Simulation summary

Calculations on the exchange reaction NbBr5(g) + Al(CH3)2Cl(g) → NbBr4Cl(g) + Al(CH3)2Br(g) with PBE0-D3(BJ)//ωB97X-D3(BJ) (remark: not checked against measurements) yield a ΔH_rxn at 298 K of 1.2 kJ/mol.

With r2SCAN-D4//ωB97X-D3(BJ), we obtain for the gas-phase reaction Hf(CH3O)(MeCp)2(CH3) + cyclo[NHSiH2NHSiH2] → Hf(cyclo[NSiH2NHSiH2])(CH3O)(MeCp)2 + CH4 (second reactant: a molecular model of a silazane ring of two Si; surface modeled: silicon nitride) (remark: not checked against measurements; a structure keeps a stray imaginary mode) a ΔH_rxn at 298 K of -127.3 kJ/mol.

Calculations on the gas-phase reaction SiI3N(C(CH3)(NCH3))(CH3) → SiIN(C(CH3)(NCH3))(CH3) + I2 with ωB97M(2)//PBE0-D3(BJ) (remark: not checked against measurements) yield an enthalpy of reaction at 298 K of 247.8 kJ/mol.

With r2SCAN-D4//PBE0-D3(BJ), we obtain for the gas-phase reaction MoOF4 + SiH4 → Mo(O)HF3 + SiH3F (remark: not checked against measurements) an enthalpy of reaction at 298 K of 11.7 kJ/mol.

With ωB97M-V//ωB97X-D3(BJ), we obtain for the protonolysis reaction GaF3(g) + HCl(g) → GaClF2(g) + HF(g) a ΔH_rxn at 298 K of -33.1 kJ/mol, a ΔG_r at 1 bar and 100 °C of -35.6 kJ/mol, a ΔG_r at 1 bar and 200 °C of -36.3 kJ/mol, a ΔG_r at 1 bar and 300 °C of -37.1 kJ/mol and a ΔG_r at 1 bar and 400 °C of -37.8 kJ/mol.

Calculations on the gas-phase reaction IrCp(cod) + H2 → IrH(cod) + CpH (cod: 1,5-cyclooctadiene) with CCSD(T)//PBE0-D3(BJ) (remark: not checked against measurements) yield an enthalpy of reaction at 298 K of 240.3 kJ/mol.

Calculations on the gas-phase reaction BiPh3 + HF → BiPh2F + C6H6 with r2SCAN-D4//PBE0-D3(BJ) (remark: not checked against measurements) yield an enthalpy of reaction at 298 K of -74.6 kJ/mol.

Calculations on the gas-phase reaction Zn(NEtMe)2 + H2S → Zn(NEtMe)(SH) + HNEtMe with PBE0-D3(BJ) (remark: not checked against measurements) yield an enthalpy of reaction at 298 K of -81.7 kJ/mol and a ΔS_rxn at 298 K and 1 bar of 32 J/(mol K).

Calculations on the gas-phase reaction SiH3(iPr) → SiH4 + propene with ωB97M-V//PBE0-D3(BJ) (remark: not checked against measurements) yield an enthalpy of reaction at 298 K of 109.4 kJ/mol, a Gibbs free energy of reaction at 298 K and 1 bar of 67 kJ/mol, a Gibbs free energy of reaction at 500 K and 1 bar of 38 kJ/mol and a Gibbs free energy of reaction at 700 K and 1 bar of 10 kJ/mol.

Calculations on the gas-phase reaction TaCl4(NHMe) → TaHCl4 + HN=CH2 with ωB97M-V//PBE0-D3(BJ) (remark: not checked against measurements) yield an enthalpy of reaction at 298 K of 216.0 kJ/mol, a Gibbs free energy of reaction at 298 K and 1 bar of 170 kJ/mol, a Gibbs free energy of reaction at 500 K and 1 bar of 138 kJ/mol and a Gibbs free energy of reaction at 700 K and 1 bar of 106 kJ/mol.

With PBE0-D3(BJ)//ωB97X-D3(BJ), we obtain for the reaction of CuCl with Si2Cl6 to form Cu(SiCl3) and SiCl4 in the gas phase (remark: not checked against measurements) a ΔH_rxn at 298 K of -37.1 kJ/mol.

Calculations on the gas-phase reaction Sn(OMe)4 + H2S → Sn(OMe)3(SH) + MeOH with r2SCAN-D4//PBE0-D3(BJ) (remark: not checked against measurements) yield an enthalpy of reaction at 298 K of -40.1 kJ/mol.

Calculations on the gas-phase oxidative addition Ir(C2H4)Cp + CH3OH → IrH(C2H4)(CH3O)Cp with PW6B95-D3(BJ)//ωB97X-D3(BJ) (remark: the same calculation in ωB97M-V missed its lab check on transition metals' reaction enthalpies) yield a ΔH_rxn at 298 K of -82.6 kJ/mol.

Calculations on the gas-phase reaction Ru(C2H5)Cp(CO) + HOSiH2OSiH2OH → RuH(OSiH2OSiH2OH)(C2H5)Cp(CO) (second reactant: a molecular model of a pair of neighbouring silanols; surface modeled: silica) with ωB97M-V//ωB97X-D3(BJ) (remark: not checked against measurements; a species has a lower, rearranged form) yield a ΔH_rxn at 298 K of 22.5 kJ/mol, a ΔG_r at 1 bar and 100 °C of 102.2 kJ/mol, a ΔG_r at 1 bar and 200 °C of 124.0 kJ/mol, a ΔG_r at 1 bar and 300 °C of 145.8 kJ/mol and a ΔG_r at 1 bar and 400 °C of 167.6 kJ/mol.

Calculations on the gas-phase reaction GeH3(NiPr2) → GeH4 + iPrN=CMe2 with r2SCAN-D4//PBE0-D3(BJ) (remark: not checked against measurements) yield an enthalpy of reaction at 298 K of 49.5 kJ/mol.

Calculations on the exchange reaction HfCl4(g) + AlH(CH3)2(g) → HfHCl3(g) + Al(CH3)2Cl(g) with ωB97M-V//ωB97X-D3(BJ) (remark: not checked against measurements) yield a ΔH_rxn at 298 K of 22.5 kJ/mol, a ΔG_r at 1 bar and 100 °C of 17.2 kJ/mol, a ΔG_r at 1 bar and 200 °C of 15.6 kJ/mol, a ΔG_r at 1 bar and 300 °C of 14.0 kJ/mol and a ΔG_r at 1 bar and 400 °C of 12.4 kJ/mol.

With r2SCAN-D4//PBE0-D3(BJ), we obtain for the gas-phase reaction Al(CH3)ClI → AlI + CH3Cl (remark: not checked against measurements) an enthalpy of reaction at 298 K of 312.0 kJ/mol.

Calculations on the gas-phase reaction TaI5 + H2O → TaI4(OH) + HI with CCSD(T)//PBE0-D3(BJ) (remark: not checked against measurements) yield an enthalpy of reaction at 298 K of -5.4 kJ/mol.

Calculations on the insertion reaction Ta(CH3)3Cl2 + SiH2 → Ta(SiH2Cl)(CH3)3Cl in the gas phase with PBE0-D3(BJ)//ωB97X-D3(BJ) (remark: the same calculation in ωB97M-V missed its lab check on transition metals' reaction enthalpies; the bond is only partly broken in the product) yield a ΔH_rxn at 298 K of -166.5 kJ/mol.

Calculations on the homogeneous gas reaction SiH3N(CH3)2 + H → SiH3N(CH2)(CH3) + H2 (abstraction by H) with PW6B95-D3(BJ)//ωB97X-D3(BJ) yield a ΔH_rxn at 298 K of -54.6 kJ/mol.

Calculations on the gas-phase reaction Al(iPr-amd)I2 → Al(iPr-amd)I + I (iPr-amd: N,N'-diisopropylacetamidinate) with ωB97M-V//PBE0-D3(BJ) (remark: not checked against measurements) yield an enthalpy of reaction at 298 K of 366.3 kJ/mol.

Calculations on the gas-phase reaction Al(dmap)Cl2 → AlHCl2 + CH3N(CH3)CH2C(CH3)O (dmap: 1-dimethylamino-2-propoxide) with optB88-vdW//PBE0-D3(BJ) (remark: not checked against measurements) yield an enthalpy of reaction at 298 K of 295.2 kJ/mol.

With CCSD(T)//ωB97X-D3(BJ), we obtain for Rh(acac) + HI → RhH(acac)I (oxidative addition, gas phase) (acac: acetylacetonate) (remark: the same calculation in ωB97M-V missed its lab check on transition metals' reaction enthalpies; a ground state's spin is unsure) a ΔH_rxn at 298 K of -210.4 kJ/mol.

Calculations on the gas-phase reaction InMe2Cl + NH3 → InMe2(NH2) + HCl with CCSD(T)//PBE0-D3(BJ) (remark: not checked against measurements) yield an enthalpy of reaction at 298 K of 113.8 kJ/mol.